ZrSi₂ (Cmcm), F trapped at a vacancy of Si, lowest-energy Si site; r2SCAN+rVV10 on rescaled r2SCAN geometries (remark: not checked against measurements); log₁₀ c_v for 50% F trapping at 100 °C (c_v in vacancies per host atom) -27.5; log₁₀ c_v for 50% F trapping at 400 °C (c_v in vacancies per host atom) -15.6; log₁₀ c_v for 50% F trapping at 800 °C (c_v in vacancies per host atom) -10.1
AlTi₂C (P6₃/mmc), F trapped at a vacancy of Ti; DFT-r2SCAN (remark: not checked against measurements; the lone vacancy reconstructs, with one Al atom moved from its own site to a site of Ti); log₁₀ c_v for 50% F trapping at 100 °C (c_v in vacancies per host atom) -25.8; log₁₀ c_v for 50% F trapping at 400 °C (c_v in vacancies per host atom) -14.3; log₁₀ c_v for 50% F trapping at 800 °C (c_v in vacancies per host atom) -9.0